Computed values

When V$_{10}$Ge$_7$ in #162 is calculated with r²SCAN, the B$_0$ is 125 GPa.

We ran r²SCAN on VTi$_2$B$_2$ in #127 and found that its electronic DOS at the Fermi energy is 0.52 per eV per atom.